Calculated properties

Crystal; Case; Functional; Remark; EB(In 3d) − ⟨EB(In 3d, defect-free film)⟩ [eV]
amorphous InGaZnO4 (cooled at 3 K/ps); "In atom (neighbours O at 2.03, 2.11, 2.17 and 2.23 Å; H at 2.02 Å; nearest metal In at 3.14 Å; 2.02 Å from the defect) at an O vacancy holding one H (charge +1; as H on metal; the missing O was bonded to 3 In; nearest metals In at 2.1 Å, In at 2.1 Å, In at 2.2 Å, Zn at 2.9 Å and Ga at 3.4 Å)"; r²SCAN ΔSCF; "not checked against measurements; a learned potential made the glass; without the cell's charged background, about 0.2 eV higher per unit of positive charge"; 0.67